We ran HSE06@PBE on LuYAl2O6 (P4/mmm) and found that its calculated smallest direct gap is 4.986 eV. We ran BLYP on bcc gold and found that its mean Fermi velocity is 14.23 10⁵ m/s. When AlB2-type yttrium diboride is calculated with DFT (LDA) (remark: without LO-TO splitting), the highest zone-center phonon is 637 cm-1. When tetragonal Ge2HfO8Zr (I-4m2) is calculated with DFT-PBEsol, the bulk modulus is 211 GPa. We ran DFT-PBEsol on monoclinic MgO2Zn (C2/m) (uniaxial strain ∥ [100]: -3.6%, transverse dimensions constant) and found that its mean distance to the nearest neighbour is 2.084 Å, its shortest distance from O to its first shell of neighbours is 2.076 Å and its longest distance from O to its first shell of neighbours is 2.132 Å. We ran DFT-PBEsol on orthorhombic LN (Cmcm) and found that its calculated smallest direct gap is 3.357 eV. As measured, LiNbO3 (R3c) has a smallest direct gap of 4.3 eV (single crystal, 298 K, direct transition). We ran SevenNet-l3i5 (machine-learned potential) on monoclinic Ge3N8Si2Sn (Pm) (+2.4% isotropic strain within the (001) plane) and found that its energy relative to the unstrained cell is 11.44 meV/atom and its mean in-plane stress, positive in tension is 5.911 GPa. We ran DFT-PBEsol on monoclinic Co5Pd3 (Pm) (-0.5% isotropic strain within the (100) plane) and found that its volume is 12 Å³/atom. When tetragonal As2Ni3Pt3 (P-4m2) is calculated with RPBE, the density of states within about 0.2 eV of the Fermi level is 1.129 states/eV per atom. When MgMnO3 (I4/mcm) is calculated with DFT-PBE (remark: doubtful: it includes the strain energy of another functional's geometry), the formation energy is -1.9 eV/atom. We ran PET-OMat-S (machine-learned potential) on cubic CaCoCr4O8 (F-43m) (remark: not the ground state) and found that its longitudinal speed of sound in a polycrystal is 7.177 km/s, its transverse speed of sound in a polycrystal is 3.516 km/s and its elastic Debye temperature is 519.2 K. When tetragonal GaIn2P3 (I-4m2) (-2% isotropic strain within the (001) plane) is calculated with DFT (r2SCAN), the energy relative to the unstrained cell is 6.804 meV/atom and the mean in-plane stress, positive in tension is -2.318 GPa.